{"compound": "Al2GeO5", "space_group": "Pnnm", "system": "interstitial Co", "method": "r²SCAN", "remark": "with one Ge atom pushed out of its site", "ΔV_rel(Co_i) [Å³]": 5.6}
{"compound": "orthorhombic VAg20Au15", "space_group": "Pmm2", "method": "r²SCAN", "site magnetic moment (max.) [μB]": 2.68, "magnetic polarization J [T]": 0.07, "magnitude of the spin polarization at the Fermi level [%]": 9, "min(E_non-FM) − EFM [meV per magnetic atom]": 18}
{"compound": "NaAlSe2", "space_group": "I4/mcm", "method": "r²SCAN", "optical dielectric constant calculated with r2SCAN": 5.07}
{"compound": "tetragonal DyNi2As2", "space_group": "I4/mmm", "system": "(103) face", "method": "r²SCAN", "adsorption energy of the undissociated CH4 molecule with the r²SCAN meta-GGA [eV]": -0.17}
{"compound": "rhombohedral Fe3Ga2", "space_group": "R-3m", "system": "(10-11) face", "method": "r²SCAN", "WF [eV]": 4.41}
{"compound": "tetragonal LaMn2P2", "space_group": "I4/mmm", "method": "r²SCAN", "compression modulus [GPa]": 79}
{"compound": "monoclinic Ga11Si36C36BiN12", "space_group": "Cm", "method": "r²SCAN", "density [g/cm^3]": 4.20, "energy above the convex hull of competing phases [meV per atom]": 107, "cohesion energy [eV/atom]": 5.89}
{"compound": "tetragonal MgZnSn2As4", "space_group": "I-4", "system": "(116) face", "method": "r2SCAN+rVV10", "surface energy per unit area [J/m²]": 0.85}
{"compound": "NiRh3", "space_group": "I4/mmm", "method": "r²SCAN", "site magnetic moment (max.) [μB]": 0.96, "magnetic polarization J [T]": 0.39, "magnitude of the spin polarization at the Fermi level [%]": 32, "min(E_non-FM) − EFM [meV per magnetic atom]": 66}
{"compound": "orthorhombic HgGeTe", "space_group": "Imm2", "system": "(100) face", "method": "r2SCAN+rVV10", "surface energy per unit area [J/m²]": 0.26}
{"compound": "hexagonal Sr2Pt7Al12", "space_group": "P-6", "method": "r²SCAN", "atomic volume [Å3/atom]": 17.3}
{"compound": "monoclinic Na3SiTe3", "space_group": "P21/c", "system": "start: r²SCAN", "method": "GW (G0W0 from r2SCAN)", "computed VBM–CBM gap [eV]": 3.45}
{"compound": "orthorhombic DyRhGe", "space_group": "Pnma", "method": "r²SCAN", "density [g/cm^3]": 10.08, "energy above the convex hull of competing phases [meV per atom]": -30, "total DOS at the Fermi energy [per eV per atom]": 0.40}
{"compound": "TiTa3Si2", "space_group": "Fmm2", "system": "(100) surface", "method": "r²SCAN", "WF [eV]": 4.59}
{"compound": "YMg6Zr", "space_group": "P4/mmm", "method": "r2SCAN+rVV10", "atomic volume [Å3/atom]": 23.5}
{"compound": "tetragonal IrIn6", "space_group": "P4/mmm", "system": "(101) face", "method": "r²SCAN", "surface energy per unit area [J/m²]": 0.51}